DFT results

SnIr (space group P-3m1), lutetium-on-iridium substitution, 1 in 18 | PBEsol | DOS near E_F (about ±0.4 eV): 0.444 states/eV per atom
NiAs-type NiPo, manganese-on-nickel substitution, 1 in 16 | PBEsol | DOS near E_F (about ±0.4 eV): 0.648 states/eV per atom | spin polarization near E_F: -4.29 % | net spin magnetization integrated over the cell: 3.524 Bohr magnetons | maximum atom-resolved spin moment: 3.325 Bohr magnetons
LaIrPdGa2 (space group P4/nmm), neutral Pd vacancy, 30-atom cell | AM05 | DOS near E_F (about ±0.4 eV): 0.672 states/eV per atom
Si2GeSn (space group R-3m), antimony-on-silicon substitution (next to 3 Ge and 1 Sn), 1 in 16 | HISS | DOS near E_F (about ±0.4 eV): 0.145 states/eV per atom
La2Ru2Al (space group C2/c) | HSE06 | DOS near E_F (about ±0.4 eV): 0.377 states/eV per atom
Ag4Mg6Ba (space group P-6m2), indium-on-magnesium substitution (11-fold site), 1 in 18 | r2SCAN | DOS near E_F (about ±0.4 eV): 0.500 states/eV per atom
Mo6W (space group I4/mmm) | r2SCAN | DOS near E_F (about ±0.4 eV): 0.581 states/eV per atom
AuRh2Ti3 (space group P4/mmm) | rev-vdW-DF2 | DOS near E_F (about ±0.4 eV): 1.142 states/eV per atom | spin polarization near E_F: 2.02 % | maximum atom-resolved spin moment: 0.408 Bohr magnetons
AuSrSbSe3 (space group P21/m), neutral vacant gold site, 24-atom cell | HSEsol | DOS near E_F (about ±0.4 eV): 0.076 states/eV per atom
CsCl-type InRh (space group Pm-3m), silicon-on-rhodium substitution, 1 in 16 | PBEsol | DOS near E_F (about ±0.4 eV): 0.483 states/eV per atom
Al8NiSc2 (space group P4/mmm), neutral nickel antisite on the aluminum site (site 3 of 3), 44-atom cell | LDA | DOS near E_F (about ±0.4 eV): 0.334 states/eV per atom
In3PtMg12 (space group P4/mmm) | optB86b-vdW | DOS near E_F (about ±0.4 eV): 0.422 states/eV per atom